Simulation summary

* monoclinic Ca$_{5}$As$_{4}$P$_{4}$ [C2/m, No. 12], (010) face, 6.0-Å-thick slab: DFT (LDA) computed minimum direct band gap 0.986 eV
* tetragonal CsSrBi [P4/nmm, No. 129]: DFT-HSE06 computed minimum direct band gap 1.399 eV
* tetragonal Nb$_{4}$NiP [P4/mcc, No. 124]: DFT-HSE06 computed E$_{gap}$ 0.0 eV
* cubic Nb$_{3}$Cr [Fm$\bar{3}$m, No. 225], (110) face, 11.2-Å-thick slab: DFT-HSE06 vacuum work function 4.6 eV
* tetragonal V$_{4}$Al$_{5}$ [I4/mmm, No. 139], W-for-vanadium substitution, 1-in-12 replacement: DFT-HSE06 D(E) averaged from about 0.4 eV below to about 0.4 eV above E$_{F}$ 0.464 states/eV per atom
* orthorhombic lanthanum ytterbium oxide [Pnma, No. 62], (100) face, 9.0-Å-thick slab: DFT-PBEsol vacuum work function 4.8 eV
* rhombohedral cadmium cyanamide [R$\bar{3}$m, No. 166], Mo-for-Cd substitution, 1-in-8 replacement: DFT-PBEsol substitution energy E$_{sub}$ 1.6 eV
* tetragonal HfTi$_{4}$C$_{5}$ [I4/m, No. 87], (100) face, 10.3-Å-thick slab: r2SCAN+D3(BJ)+SOC (remark: doubtful: it includes the strain energy of another functional's geometry) γ$_{surf}$ 3.0 J m-2
* trigonal Ta$_{2}$V$_{2}$CN$_{3}$ [P3m1, No. 156], neutral C on the N site (site 1 of 3), 32-atom host supercell: PBEsol+DMFT largest local d moment surviving at long times in the paramagnet 0.439 μ_B, max. d-shell μ$_{inst}$ 1.786 μ_B
* tetragonal MoGeO$_{4}$ [I4$_{1}$md, No. 109], (110) face, 4.5-Å-thick slab: DFT-HSE06 (remark: doubtful: this k-mesh is coarse for a metal) ionization potential (IP) 7.5 eV
* trigonal Hf$_{3}$ZrS$_{5}$Te$_{3}$ [P3m1, No. 156], neutral S self-interstitial, 48-atom host supercell: r2SCAN-L D(E) averaged from about 0.4 eV below to about 0.4 eV above E$_{F}$ 0.196 states/eV per atom
* LaYRu2Pb2Si2 [P-1]: r2SCAN+rVV10 formation energy per atom -0.7 eV atom⁻¹
* cubic LaYAgZn [F$\bar{4}$3m, No. 216], (110) face, 12.9-Å-thick slab: DFT-r2SCAN computed E$_{gap}$ 0.0 eV
* orthorhombic Y$_{7}$Ir$_{2}$Te$_{2}$ [Imm2, No. 44]: MACE-MPA-0 (machine-learned potential) formation energy per atom -0.9 eV atom⁻¹
* TiWO3 [C2/m], (100) surface, 5.2 Å film: DFT-HSE06 (remark: doubtful) vacuum work function 4.5 eV
* monoclinic Ga$_{3}$Al$_{3}$AsSb$_{5}$ [Pm, No. 6]: DFT-HSE06 computed largest energy gap near the Fermi level 1.011 eV, computed E$_{gap}$ (HOMO-LUMO) 1.011 eV
* tetragonal Li$_{4}$Al$_{3}$GaSe$_{8}$ [I$\bar{4}$m2, No. 119]: DFT-r2SCAN volume 23 Å3/atom
* orthorhombic CoPt$_{5}$ [Cmmm, No. 65]: DFT (LDA) net magnetization 0.5 Bohr magnetons per atom
* Ir4CuGa3 [I4/mmm], neutral Cu-on-Ga antisite (8-fold site), 32-atom cell, from the pure elements: DFT-r2SCAN formation energy 1.7 eV
* tetragonal FeNi$_{9}$Zn$_{2}$ [P4/mmm, No. 123], neutral Ni-site vacancy (site 1 of 4), 48-atom host supercell: DFT-r2SCAN average nearest-neighbor outward relaxation at the defect site -0.034 Å, maximum host-atom displacement 0.046 Å
* orthorhombic Sr$_{2}$La$_{2}$O$_{5}$ [Cmce, No. 64], Hf-for-La substitution, 1-in-8 replacement: optB88-vdW (remark: doubtful: it includes the strain energy of another functional's geometry) substitution energy E$_{sub}$ 1.8 eV
* MnCo7 [Fm-3m], neutral Co-on-Mn antisite, 32-atom cell, Co-rich: PET-OMat-S (machine-learned potential) formation energy 0.1 eV
* InGa4PAs4 [Imm2]: DFT-PBEsol m$_{h}$* (harmonic average over directions) 0.072 m_0, polycrystalline shear modulus in the Voigt-Reuss-Hill approximation 39.89 GPa, VRH Young's modulus 100.3 GPa, ν$_{H}$ 0.257, theoretical Vickers hardness (H$_{v}$, empirical model) 6.024 GPa
* monoclinic silver carbonate [P2$_{1}$/m, No. 11], Ni-for-C substitution, 1-in-6 replacement: r2SCANh (remark: doubtful) computed largest energy gap near the Fermi level 0.787 eV, total spin magnetic moment of the cell 4 μ_B [experimental value: undoped Ag2CO3 (monoclinic, P21/m): band gap 2.5 eV]